Computed values

Within PBEsol+D3, ordered Zn$_{0.5}$Cd$_{0.25}$Hg$_{0.25}$Te$_{0.25}$Se$_{0.75}$ (Cm, no. 8) (remark: doubtful: it includes the strain energy of another functional's geometry) is found to have a ΔE$_{mix}$ vs. I$\bar{4}$2m Zn$_2$CdHgSe$_4$ and I$\bar{4}$2m Zn$_2$CdHgTe$_4$ of 9.373 meV atom⁻¹. Sr$_3$FeSn$_2$O$_9$ (P$\bar{3}$m1, no. 164) was studied in r2SCAN+rVV10, where its total magnetic moment per atom equals 0.27 μB/atom. Ti3C2Si (P63/mmc) was studied in r2SCAN, where its density of electronic states g(E) within roughly 0.4 eV on either side of the Fermi level equals 0.298 states/eV per atom. Within PBEsol, Be replacing Al in chalcopyrite CuAlTe$_2$ (1 in every 8 substituted) (remark: doubtful) is found to have an energy of substitution of 0.49 eV.